First-principles data

near-interface V_S, amorphous HfO2 on 1L MoS2 (in monolayer MoS2, 1.5 Å from interface 1, coordinated by 3 Mo) was studied in HSE06+D3(BJ) (remark: one site in one model), where its net spin moment (charge state 0) equals 0.00 μB and its shortest distance across the vacancy, Mo-Mo (charge state 0) equals 3.08 Å.

B on Mg's site next to Li on Mg's site in MgO (Fm-3m) (charge -1, spin 1/2, about Cs symmetry, nucleus: O with 1 B at 1.58 Å and 5 Mg at 2.08 to 2.36 Å, 1.58 Å from the atom with the most spin) was studied in r2SCAN on HSE06 geometries, where its quadrupole coupling eQVzz/h of ¹⁷O equals -4.40 MHz and its net spin on the atom (in its Voronoi cell) equals 0.041 electrons.

The band of the symmetric W-C stretch of C bonded to O and three W (one mode per cell) at the reacting site after the step Mo(CO)6 → Mo(CO)5* + CO* on bare W(110) (1.1 nm² cell) was studied in PBEsol (remark: not checked against measurements; the product may have lower forms), where its infrared intensity (per cell, field normal to the surface) equals 0.1 km/mol.

Vacancy-assisted Mg migration in tantalum nitride Ta2N (P-31m) (Ta-substitutional, in a pair with V_Ta, rich limits at Δμi = 0 or zero vacancy formation energy, whichever is reached first, without other compounds) was studied in RPBE on r2SCAN geometries (remark: the same calculation in r2SCAN missed its lab check; diffusion in real samples may be far faster), where its activation energy of diffusion with equilibrium vacancies (Ta-rich) equals 5.84 eV and its activation energy of diffusion with equilibrium vacancies (N-rich) equals 4.66 eV.

Within r2SCAN, a suspended 1.01 nm diameter [0001]-oriented nanowire of niobium silicide NbSi2 (P6222) (36-atom Nb12Si24 repeat unit) is found to have a share of the bulk's bonds lost in the ideal cut (bonds of up to 3.14 Å) of 27 % and a share of undercoordinated atoms in the ideal cut of 75 %.

An O atom (bonded to 4 Ga; 2.53 Å from the defect) at an O vacancy holding one H (charge -1; as H on metal; the missing O was bonded to 1 In, 2 Ga and 1 Zn; nearest metals In at 1.6 Å, Ga at 2.0 Å, Ga at 2.1 Å, Zn at 2.7 Å and Ga at 3.5 Å) in amorphous In-Ga-Zn-O (In:Ga:Zn = 2:3:1) was studied in r2SCAN (remark: such values missed their lab check; a learned potential made the glass; it may ionize in a larger cell; metals trap two of the electrons, and in HSE06 such forms are almost never as stable as charge +1), where its quadrupole coupling C_Q of ¹⁷O equals 3.90 MHz and its field-gradient asymmetry η equals 0.49.

a bilayer of GaSe-type GaInSe2 (Se-In-Ga-Se from the bottom) on SnSe2 in AbC AccA stacking (stacking notation starts at the bottom, capitals mark anions, common in-plane lattice imposed on the layers) was studied in rev-vdW-DF2 with spin-orbit coupling (remark: not checked against measurements), where its valence band maximum relative to the vacuum above (at 0.25 of the way from Γ to K) equals -5.769 eV, its share of the valence band maximum on layer 1 from the bottom equals 31 %, its share of the valence band maximum on layer 2 from the bottom equals 69 %, its conduction band minimum relative to the vacuum above (at M) equals -5.171 eV, its share of the conduction band minimum on layer 1 from the bottom equals 95 % and its share of the conduction band minimum on layer 2 from the bottom equals 5 %.

interstitial O in amorphous In-Ga oxide (In:Ga = 3:1) (charge -1, with O bonded to In at 2.13 Å, In at 2.14 Å, In at 2.18 Å, In at 2.34 Å) was studied in r2SCAN (remark: a learned potential made the glass), where its Bader charge of that O equals -1.21 e.

AlH(CH3)2* → Al(CH3)2* + H* on Al/Ni-terminated NiAl(110) with 1.2 iPr-dad per nm² (1.64 nm² cell, iPr-dad: 1,4-diisopropyl-1,4-diazabutadiene) was studied in harmonic transition-state theory on r2SCAN+rVV10//rev-vdW-DF2 (remark: the same calculation in rev-vdW-DF2 missed its lab check on clean surfaces' barriers), where its log10 of the forward rate constant in s⁻¹ (200 °C) equals 13.0, its log10 of the forward rate constant in s⁻¹ (300 °C) equals 13.1, its log10 of the forward rate constant in s⁻¹ (400 °C) equals 13.1, its log10 of the backward rate constant in s⁻¹ (300 °C, per site at unit coverages) equals 10.8 and its log10 of the reaction probability per collision from the gas (300 °C, if the layer doesn't block it) equals 0.0.

Mg on Hf's site next to Zr on Hf's site in monoclinic HfO2 (P21/c) (charge -1, spin 1/2, about C1 symmetry, nucleus: O with 3 Hf at 2.04 to 2.18 Å, 2.71 Å from the atom with the most spin) was studied in PBEsol on HSE06 geometries (remark: this charge is never the stable one), where its isotropic ¹⁷O hyperfine coupling a equals -7.45 MHz, its axial ¹⁷O hyperfine coupling b (A∥ = a + 2b) equals -11.7 MHz and its net spin on the atom (in its Voronoi cell) equals 0.074 electrons.

Within r2SCAN with HSE06 band edges, an Ag substitutional on Y in trigonal YOF (remark: the carriers may be the host's own; a charge may not be stable; a further charge may be stable) is found to have a highest stable charge of 2 e.

A Li substitutional on Al in ordered AlSb0.125As0.875 (F-43m) (ordered alloy, 16e site, CN = 4 (As), mean bond 2.48 Å, μi set to the pure elemental phases) was studied in rev-vdW-DF2 with HSE06 band edges (remark: not checked against measurements), where its formation energy with Fermi level in mid gap equals 1.21 eV and its most stable charge with Fermi level in mid gap equals -2 e.

the reaction Zr(CH3CH(CH2)CH3)F3* + H* → ZrF3* + CH3CH(CH3)CH3* on Al-terminated D023-ZrAl3(110) was studied in RPBE//rev-vdW-DF2, where its activation barrier from the separately adsorbed reactants equals 1.10 eV.

Within PBEsol ΔSCF on HSE06 geometries, a Si atom (bonded to 2 Si at 2.35 to 2.37 Å and 1 Ge at 2.42 Å; 0.0 Å from the defect's centre; 0.6 Å into the Si0.75Ge0.25 from the interface) at a Si dangling bond (backed by two Si and one Ge) (charge -1; 0.6 Å into the Si0.75Ge0.25 from the interface) in a stack of nitrided SiO2 on Si0.75Ge0.25(110) coherently strained to Si (remark: atoms' shifts narrowly missed their lab check; one small model of the interface; the frozen core made Si's shifts 12% too large in test molecules) is found to have a core-level Si 2p binding-energy shift (relative to the same atom without the defect) of -1.24 eV, an initial-state part of the Si 2p shift (relative to the same atom without the defect) of -1.00 eV and a final-state (screening) part of the Si 2p shift (relative to the same atom without the defect) of -0.24 eV.

an antiparallel bilayer of CdI2-type PbCl2 with AbC AcB stacking (registry given bottom first, anions in caps) was studied in HSE06 on r2SCAN+rVV10 geometries (remark: not checked against measurements), where its valence band maximum relative to the vacuum above (at K) equals -7.988 eV, its share of the valence band maximum on layer 1 from the bottom equals 2 %, its share of the valence band maximum on layer 2 from the bottom equals 98 %, its conduction band minimum relative to the vacuum above (at Γ) equals -4.049 eV, its share of the conduction band minimum on layer 1 from the bottom equals 88 % and its share of the conduction band minimum on layer 2 from the bottom equals 12 %.

An O atom (bonded to 1 Ga and 2 Zn; 3.78 Å from the defect) at an O vacancy holding one H (charge -1; as H on metal; the missing O was bonded to 2 In and 1 Ga; nearest metals In at 1.9 Å, In at 2.1 Å, Ga at 2.4 Å, Ga at 3.3 Å and Ga at 3.4 Å) in amorphous In-Ga-Zn-O (In:Ga:Zn = 3:2:1) was studied in HSE06 on r2SCAN geometries (remark: such values missed their lab check; a learned potential made the glass; it may ionize in a larger cell; metals trap two of the electrons, and in HSE06 such forms are almost never as stable as charge +1), where its quadrupole coupling C_Q of ¹⁷O equals 5.31 MHz.

Within PBEsol (partly with r2SCAN force constants) + T-matrix and Boltzmann transport, a C substitutional on Zn in zinc telluride ZnTe (F-43m) (charge-neutral) (remark: the same calculation in r2SCAN missed its lab check; from a small supercell, whose images affect the defect strongly) is found to have a lattice thermal conductivity at 300 K (1e17 defects/cm³) of 21.6 W/(m K), a lattice thermal conductivity at 300 K (1e18 defects/cm³) of 21.3 W/(m K), a lattice thermal conductivity at 300 K (1e19 defects/cm³) of 18.9 W/(m K), a lattice thermal conductivity at 300 K (1e20 defects/cm³) of 11.0 W/(m K) and a lattice thermal conductivity at 300 K (1e21 defects/cm³) of 3.90 W/(m K).

Within RPBE//rev-vdW-DF2, the reaction NH3* → NH2* + H* on Al-terminated Ni2Al3(10-11) (remark: not checked against measurements) is found to have a reaction energy (each species adsorbed separately) of -0.89 eV.

One impact of a neutral 25 eV Ar atom on Si(110), with one H on each top Si atom (incident along the normal, aimed at a point 0.1 Å from the highest Si atom, on a line that passes 0.91 Å from H 1.2 Å above the top and 0.10 Å from Si at the top, slab at 0 K, depths below the host's highest atom, negative above it) was studied in r2SCAN molecular dynamics (remark: one trajectory, not a mean), where its kinetic energy of the projectile (at 1.2 fs) equals 25.01 eV, its kinetic energy of the projectile (at 7.1 fs) equals 24.85 eV, its kinetic energy of the projectile (at 13.1 fs) equals 23.77 eV, its kinetic energy of the projectile (at 19.7 fs) equals 20.37 eV, its kinetic energy of the projectile (at 26.9 fs) equals 10.80 eV and its kinetic energy of the projectile (at 28.4 fs) equals 7.79 eV.

Within binary-encounter-Bethe (BEB) theory on G0W0 levels//ωB97X-D3(BJ), gaseous TeCl2 (name: tellurium dichloride) (remark: not checked against measurements) is found to have an electron energy at the peak of the ionization cross section of 61 eV.

Within r2SCAN+rVV10, diamond(100)-(2×1), with one H on each dimer atom, after adsorbing 1.0 O per nm² (1.01 nm² cell) (remark: a rebuilt layer, which a real surface needn't reach) is found to have a mean Bader charge before the modification (surface C bonded to 1 O of the added atoms) of 0.01 e, a mean Bader charge after the modification (surface C bonded to 1 O of the added atoms) of 0.52 e, a mean length of the intact back bonds to C before the modification (surface C bonded to 1 O of the added atoms) of 1.538 Å and a mean length of the intact back bonds to C after the modification (surface C bonded to 1 O of the added atoms) of 1.532 Å.

the reaction CoH(PF3)4* → Co(PF3)4* + H* on Co/Si-terminated CoSi(100) precovered with 2.6 PF3 per nm² (1.56 nm² cell) was studied in harmonic transition-state theory on RPBE//rev-vdW-DF2 (remark: may be too fast, as any rise to the separated fragments isn't counted; the reactant is unbound in this method, so this means little), where its log10 of the forward rate constant in s⁻¹ (200 °C) equals 2.0, its log10 of the forward rate constant in s⁻¹ (300 °C) equals 4.0 and its log10 of the forward rate constant in s⁻¹ (400 °C) equals 5.3.

Within ωB97M-V/SMD//B3LYP-D4, the first transition state in the aqueous cleavage of the Ge-Ge bond of Ge(OH)2-Ge on an edge of a ten-atom cage cut from germanium and capped with H, as on a (100) face (a cluster model of germanium) by HF2⁻ (3 further explicit waters, etchant at 1 mol/L, associative path; at this point: Ge-F forms and H transfer) is found to have a Ge-Ge Wiberg bond order (bond to the leaving group) of 0.93, an intrinsic atomic orbital charge on the central Ge of 0.93 e, an intrinsic atomic orbital charge on the leaving Ge of 0.03 e and a Ge-F Wiberg bond order (forming bond) of 0.10.

Within PBEsol on HSE06 geometries, a vanadium interstitial in zinc-blende Si0.5Ge0.5 (an ordered alloy, charge 0, spin 1/2, about C3v symmetry, nucleus: V with 4 Si at 2.42 to 2.53 Å and 6 Ge at 2.78 to 2.85 Å, part of the defect and with the most spin) (remark: not checked against measurements; the ground state is unsure) is found to have a quadrupole coupling eQVzz/h of ⁵¹V of -1.54 MHz.